First-principles data

At the hybrid DFT (HSE06) level, Tc on Zr's site in monoclinic ZrO2 [P21/c] (charge +1, spin 1, about C1 symmetry, nucleus: Zr with 7 O at 2.04 to 2.28 Å, 3.43 Å from the atom with the most spin) (remark: not checked against measurements) shows a ⁹¹Zr nuclear quadrupole coupling constant (NQCC) of -23.9 MHz and an asymmetry parameter of the electric-field-gradient (EFG) tensor of 0.20.

According to PBEsol on HSE06 geometries, the W$_{\mathrm{Hf}}$-V$_{\mathrm{O}}$ complex in HZO (HfZrO$_{4}$) [#7] (polar orthorhombic phase, Hf and Zr in alternate (001) planes, charge 0, spin 1, on the O site with 2 Hf and 2 Zr at a mean 2.19 Å, about C1 symmetry, nucleus: Zr with 6 O at 2.04 to 2.36 Å, 3.3 Å from the atom with the most spin) (remark: not checked against measurements) has a ⁹¹Zr nuclear quadrupole coupling constant (NQCC) of -23.6 MHz.